Simulation summary

Formula  Symmetry  Functional  Total magnetic moment per atom [μB per atom]
VOsBe  Pnma  DFT (r2SCAN)  0.0
B5LiS2  I422  DFT (PBE)  0.0
Cl2Cu2O4PdSr2  I4/mmm  r²SCAN+rVV10  0.0
Sb2SnTe4  R-3m  r²SCAN+rVV10  0.0